Calculated properties

## low-density non-crystalline InGaZnO4 (mass density 5.24 g/cm³), In atom (bonded to 5 O; 3.21 Å from the defect) at an O vacancy holding one H (charge +1; as H on metal; the missing O was bonded to 2 In and 1 Ga; nearest metals In at 2.0 Å, Ga at 2.0 Å, In at 2.1 Å, Ga at 3.0 Å and In at 3.5 Å)
HSE06 on r2SCAN geometries results
remark: such values missed their lab check, which had only other elements; a learned potential made the glass
¹¹⁵In C_Q: 231 MHz